At the LDA level, a 2D form of InGaO2 (R3m, #160) (thickness 1 layer) (remark: doubtful) shows a VBM depth below vacuum of 6.7 eV.
According to LDA, the (110) surface of TaNO (C2/m, #12) (3.7 Å thin film) has a VBM depth below vacuum of 6.5 eV.
At the HSE06 level, the (100) surface of Ga2S3 (Imm2, #44) (3.6 Å thin film) shows a VBM depth below vacuum of 6.9 eV.
According to LDA, a 2D form of AuAlSe2 (Pmn21, #31) (thickness of 4 layers) has a VBM depth below vacuum of 4.9 eV.
According to PBEsol+D3(BJ), the (110) surface of chalcopyrite AgInS2 (I-42d, #122) (6.2 Å thin film) has a VBM depth below vacuum of 5.9 eV.
At the vdW-DF-cx level, the (11-20) surface of Ga2AlAsSb2 (P3m1, #156) (8.6 Å thin film) shows a VBM depth below vacuum of 4.9 eV.
According to HSE06, a 2D form of Zr4S6TeSe has a VBM depth below vacuum of 5.9 eV.
At the r²SCAN level, a sheet of Na2ReI6 shows a VBM depth below vacuum of 6.5 eV.
According to GGA-PBEsol, the (110) surface of rock-salt LiCl (Fm-3m, #225) (10.7 Å thin film) has a VBM depth below vacuum of 6.7 eV.
At the GGA-PBE level, the (100) surface of CdZn2Te3 (I-4m2, #119) (11.0 Å thin film) shows a VBM depth below vacuum of 5.1 eV.
According to r²SCAN+rVV10, the (101) surface of Bi2O2Se (I4/mmm, #139) (7.4 Å thin film) has a VBM depth below vacuum of 5.0 eV. As measured, Bi2O2Se (I4/mmm) has an ionisation energy of 5.1 eV (n-type, valence band level).
According to LAK, the (110) surface of NbNO (I41md, #109) (8.4 Å thin film) has a VBM depth below vacuum of 6.6 eV.
At the HSE06@PBE level, the (11-20) surface of CuPt-ordered Ga2PAs (R3m) (8.0 Å film) shows a VBM depth below vacuum of 5.5 eV.
At the LDA level, the (0001) surface of GaInO3 (R-3, #148) (18.8 Å thin film) shows a VBM depth below vacuum of 6.6 eV.
At the r²SCAN+D3(BJ) level, a 2D form of SnO2 (P63mc, #186) (thickness of 5 layers) (remark: doubtful) shows a VBM depth below vacuum of 8.7 eV. In the lab, SnO2 (P42/mnm) shows an ionisation energy of 8.6 eV.
According to RPBE, the (100) surface of YSc2InN4 (I4/mmm, #139) (9.3 Å thin film) has a VBM depth below vacuum of 3.3 eV.